Simulation summary

| Crystal | System | Functional | Remark | Core-level Cu 2p3/2 binding energy (from the Fermi level, calibrated to one measured line) [eV] | Core-level Cu 2p3/2 binding-energy shift (relative to the substrate's own line) [eV] |
|---|---|---|---|---|---|
| bare Cu(111) | surface Cu atom (bonded to 9 Cu, and to Cl and Mo of the adsorbate; 0.1 Å above the adsorbate-free surface's top heavy atom) beside intact adsorbed MoO2Cl2, coverage 1.14 per nm² | RPBE ΔSCF on r2SCAN+rVV10 geometries | its lab check passed, but had no case like this; partly dissociated, with a bond stretched by over 18%; at best metastable, as a reacted form is lower | 932.59 | -0.22 |